crystal  symmetry  case  method  remark  result
Ba2CdBi2  Cmc21  -  hybrid DFT (HSE06)  -  lattice constant a 5.019 Å; lattice constant b 18.70 Å; lattice constant c 8.572 Å; density 6.646 g/cm³; mean distance to the nearest neighbour 3.218 Å; shortest distance between two atoms 2.996 Å
Nb2AsP  Imm2  (010)-oriented surface, 10.2 Å thick film  DFT (PBEsol)  -  work function 4.66 eV
NbCrN  P4/nmm  vanadium at the niobium position, x_V = 25%  MS2  -  density of states within about 0.4 eV of the Fermi level 0.426 states/eV per atom
Ca3Zn2Si4  C2/m  (010)-oriented surface, 6.1 Å thick film  DFT (r2SCAN)  doubtful: the cell's symmetry or starting geometry may have kept it from a lower structure  density of states within about 0.2 eV of the Fermi level 0.377 states/eV per atom